{"compound": "cubic InAu6Ba2", "space_group": "No. 225", "method": "MS2", "remark": "doubtful: it includes the strain energy of another functional's geometry", "energy of formation [eV/atom]": -0.47}
{"compound": "In3Al3PSb5", "space_group": "Pmm2", "method": "MS-PBEl", "remark": "doubtful: it includes the strain energy of another functional's geometry", "energy of formation [eV/atom]": 0.08}
{"compound": "trigonal AlCuNiSc", "space_group": "No. 164", "method": "DFT (PBEsol)", "energy of formation [eV/atom]": -0.51}
{"compound": "CoNi3Ge2Si2", "space_group": "Amm2", "method": "HSE06 hybrid DFT", "remark": "doubtful: it includes the strain energy of another functional's geometry", "energy of formation [eV/atom]": -0.28}
{"compound": "orthorhombic Zn2Ni3Pt3", "space_group": "No. 47", "method": "DFT-LDA", "remark": "doubtful: it includes the strain energy of another functional's geometry", "energy of formation [eV/atom]": -0.24}
{"compound": "monoclinic Bi4STe5", "space_group": "No. 8", "method": "MACE-MPA-0+D3(BJ) (machine-learned potential)", "energy of formation [eV/atom]": -0.27}
{"compound": "tetragonal Mo6AlNb", "space_group": "No. 123", "method": "PET-OMat-S (machine-learned potential)", "energy of formation [eV/atom]": -0.01}
{"compound": "monoclinic SnZnMg2O4", "space_group": "No. 12", "method": "r2SCAN meta-GGA", "energy of formation [eV/atom]": -1.94}
{"compound": "monoclinic GaSc3Y2N6", "space_group": "No. 6", "method": "DFT (PBEsol)", "energy of formation [eV/atom]": -1.62}
{"compound": "trigonal GaTaZrC", "space_group": "No. 164", "system": "P-3m1 atomic arrangement with 17% mixed pairs", "method": "DFT (PBEsol)", "energy of formation [eV/atom]": -0.70}
{"compound": "orthorhombic BAl3Sb2As2", "space_group": "No. 35", "method": "vdW-DF-cx", "energy of formation [eV/atom]": -0.05}
{"compound": "Sc2TiN3", "space_group": "Cmcm", "method": "r2SCAN+D3(BJ)", "energy of formation [eV/atom]": -2.18}
{"compound": "rhombohedral Sn4Au2Pd", "space_group": "No. 166", "method": "HSE06 hybrid DFT", "remark": "doubtful: it includes the strain energy of another functional's geometry", "energy of formation [eV/atom]": -0.23}
{"compound": "triclinic C3H5NSe2", "space_group": "No. 2", "method": "DFT-LDA", "energy of formation [eV/atom]": -0.10}
{"compound": "CsCl-type RuV", "system": "starting from the CsCl-type structure", "method": "PET-OMat-S (machine-learned potential)", "energy of formation [eV/atom]": -0.22}
{"compound": "rock-salt TiC", "space_group": "Fm-3m", "method": "WC", "energy of formation [eV/atom]": -0.92, "lab value": "formation enthalpy = -184.5 kJ/mol (298 K)"}